Calculated properties

When Ga4Al2P3Sb3 (Pmm2) is calculated with HSE06 (remark: doubtful: it includes the strain energy of another functional's geometry), the energy relative to the P-4m2 order with 44% unlike pairs is -0.208 meV/atom.